- the aqueous oxidation of the Si-H bond of SiH3-H by ClO⁻, 3 further explicit waters, etchant at 1 mol/L, an alternative to the lowest path found, one-step oxidation: LC-ωPBE-D3(BJ)/SMD//B3LYP-D4 (remark: this method missed its lab check; only the oxidant's O transfer was searched, and its Cl transfer may be much faster) Gibbs free energy barrier at 25 °C (largest rise from the reactants or any preceding minimum) 124.8 kJ/mol
- Hf-O bond breaking by acid hydrolysis (H3O⁺, aqueous) in the HfF3-OHf(OH)3 cluster model of HfO2, reactants plus 3 explicit H2O, etchant conc. 1 M, hydrolysis route: ωB97M-V/SMD//B3LYP-D4 (remark: this method missed its lab check; the metal has fewer neighbors than in many solids, so may react far more easily than its film; the metal may hold too few waters; ωB97M-V's barriers on metals are below measured ones; forms with a further bridge, which can be much lower, were left out) Gibbs free energy barrier at 25 °C (largest rise from the reactants or any preceding minimum) 72.0 kJ/mol, log10 of the Eyring rate constant per bond (s⁻¹) at 25 °C and 1 M etchant 0.2
- the aqueous cleavage of the Ga-O bond of Ga(OH)2(H2O)-OSn(OH)3 (a cluster model of an oxide of In, Ga, Zn or Sn, such as IGZO or ITO) by water, 3 further explicit waters, in pure water, hydrolysis: r2SCAN-D4/SMD//B3LYP-D4 (remark: this method missed its lab check; the metal has fewer neighbors than in many solids, so may react far more easily than its film; the metal may hold too few waters; ωB97M-V's barriers on metals are below measured ones; forms with a further bridge, which can be much lower, were left out) Gibbs free energy barrier at 25 °C (largest rise from the reactants or any preceding minimum) 32.6 kJ/mol, common logarithm of the transition-state theory (TST) rate per bond per second in pure water at 25 °C 7.1
- the aqueous cleavage of the Si-O bond of Si(C(CH3)3)(OH)2-OSiH3 (a cluster model of a low-k film or a silane's monolayer) by HF2⁻, 3 further explicit waters, etchant at 1 mol/L, associative path: r2SCAN-D4/SMD//B3LYP-D4 (remark: this method missed its lab check) Gibbs free energy barrier at 25 °C (largest rise from the reactants or any preceding minimum) 66.1 kJ/mol, log10 of the Eyring rate constant per bond (s⁻¹) at 25 °C and 1 M etchant 1.2
- Si-Si scission by OH⁻(aq) (Si model cluster: Si(SiH3)F2-SiH3), without additional explicit water molecules, etchant 1 mol L⁻¹, associative route: ωB97M-V/C-PCM//B3LYP-D4 (remark: this method missed its lab check; with so few waters the barrier may be far off) Gibbs free energy barrier at 25 °C (largest rise from the reactants or any preceding minimum) 31.2 kJ/mol, log10 of the Eyring rate constant per bond (s⁻¹) at 25 °C and 1 M etchant 7.3
- the aqueous cleavage of the Si-Si bond of SiF-Si across the dimer of a nine-atom cage cut from Si(100) and capped with H (a cluster model of silicon) by water, 3 further explicit waters, in pure water, associative path: ωB97M-V/C-PCM//B3LYP-D4 (remark: this method missed its lab check) Gibbs free energy barrier at 25 °C (largest rise from the reactants or any preceding minimum) 87.4 kJ/mol, common logarithm of the transition-state theory (TST) rate per bond per second in pure water at 25 °C -2.5
- the aqueous oxidation of the Ge-Si bond of GeH2F-SiH3 (a cluster model of SiGe) by peracetic acid, 3 further explicit waters, etchant at 1 mol/L, multistep oxidation: LC-ωPBE-D3(BJ)/SMD//B3LYP-D4 (remark: this method missed its lab check; ωB97M-V's barriers for Ge and SiGe are far above those from measured etch rates) Gibbs free energy barrier at 25 °C (largest rise from the reactants or any preceding minimum) 112.2 kJ/mol, log10 of the Eyring rate constant per bond (s⁻¹) at 25 °C and 1 M etchant -6.9
- acid hydrolysis of the Ge–O bond in Ge(OH)3-OSiH3 (a cluster model of SiGe oxide) with aqueous H3O⁺, 4 additional explicit water molecules, 1 M etchant, associative mechanism: ωB97M-V/SMD//B3LYP-D4 (remark: this method missed its lab check; probably too high, as the hydronium must stay beside the bond) Gibbs free energy barrier at 25 °C (largest rise from the reactants or any preceding minimum) 52.9 kJ/mol, log10 of the Eyring rate constant per bond (s⁻¹) at 25 °C and 1 M etchant 3.5, log_10 of the per-bond second-order Eyring rate constant (M⁻¹ s⁻¹) at 25 °C in the dilute limit 3.5
- aqueous cleavage of the Si-O bond of Si(OH)F2-OH by F⁻ with NH4⁺, microsolvated by 3 additional H2O, c(preassociated etchant) = 1 mol/L, associative path: ωB97M-V/SMD//B3LYP-D4 (remark: this method missed its lab check) Gibbs free energy barrier at 25 °C (largest rise from the reactants or any preceding minimum) 55.5 kJ/mol, log10 of the pseudo-first-order Eyring rate constant per bond in s⁻¹ at 25 °C and 1 mol/L preassociated etchant 3.1
- the aqueous cleavage of the Si-O bond of Si(CH3)2(OH)-OSiH3 (a cluster model of a low-k organosilicate) by H2PO4⁻, 3 further explicit waters, etchant at 1 mol/L, associative path: r2SCAN-D4/SMD//B3LYP-D4 (remark: this method missed its lab check) Gibbs free energy barrier at 25 °C (largest rise from the reactants or any preceding minimum) 90.6 kJ/mol, log10 of the Eyring rate constant per bond (s⁻¹) at 25 °C and 1 M etchant -3.1
- aqueous-phase Si–Si bond scission in the SiH(SiH3)F-SiH3 cluster model of Si through acid hydrolysis by H3O⁺, with 3 extra explicit water molecules and 1 M etchant, via a direct route with no adduct, other than the lowest route identified: DLPNO-CCSD(T)/CBS//B3LYP-D4 plus ωB97M-V/SMD solvation (remark: this method missed its lab check; probably too high, as the hydronium must stay beside the bond) Gibbs free energy barrier at 25 °C (largest rise from the reactants or any preceding minimum) 177.9 kJ/mol
- the aqueous cleavage of the Ge-N bond of GeF3-NH2 (a cluster model of the oxidised surface of a nitride of Ge) by HF2⁻, 3 further explicit waters, etchant at 1 mol/L, an alternative to the lowest path found, associative path: ωB97M-V/SMD//B3LYP-D4 (remark: this method missed its lab check; rough, as a constrained structure stands in for a saddle) Gibbs free energy barrier at 25 °C (largest rise from the reactants or any preceding minimum) 87.6 kJ/mol
- wet-etch cleavage of the Si–O linkage of the Si cluster SiH(SiH3)2–OH by water in aqueous medium, neat H₂O, 3 added explicit H₂O, associative route other than the lowest-lying one located: DLPNO-CCSD(T)/CBS//B3LYP-D4 plus ωB97M-V/SMD solvation (remark: this method missed its lab check) Gibbs free energy barrier at 25 °C (largest rise from the reactants or any preceding minimum) 107.8 kJ/mol
- aqueous oxidation of the Si-Ge bond of SiH2-Ge on an edge of a ten-atom cage cut from silicon and capped with H, as on a (100) face, with Si elsewhere (a cluster model of SiGe) by H2O2, stepwise oxidative pathway, 1 M etchant, 3 added explicit waters: PBE0-D3(BJ)/SMD//B3LYP-D4 (remark: this method missed its lab check; ωB97M-V's barriers for Ge and SiGe are far above those from measured etch rates) Gibbs free energy barrier at 25 °C (largest rise from the reactants or any preceding minimum) 103.0 kJ/mol, log10 of the Eyring rate constant per bond (s⁻¹) at 25 °C and 1 M etchant -5.3
- HF attack with H3O⁺ on the Ge-Ge bond of Ge(GeH3)2(OH)-GeH3 in aqueous solution (germanium cluster model), microsolvated by 3 additional H2O, c(preassociated etchant) = 1 mol/L, associative path: LC-ωPBE-D3(BJ)/SMD//B3LYP-D4 (remark: this method missed its lab check; ωB97M-V's barriers for Ge and SiGe are far above those from measured etch rates) Gibbs free energy barrier at 25 °C (largest rise from the reactants or any preceding minimum) 167.5 kJ/mol, log10 of the pseudo-first-order Eyring rate constant per bond in s⁻¹ at 25 °C and 1 mol/L preassociated etchant -16.5
- Si–Si bond scission in SiF3-Si(SiH3)(GeH3)2 (SiGe cluster model) by aqueous F⁻, 3 additional explicit water molecules, 1 M etchant, associative mechanism: PBE0-D3(BJ)/SMD//B3LYP-D4 (remark: this method missed its lab check) Gibbs free energy barrier at 25 °C (largest rise from the reactants or any preceding minimum) 49.4 kJ/mol, log10 of the Eyring rate constant per bond (s⁻¹) at 25 °C and 1 M etchant 4.1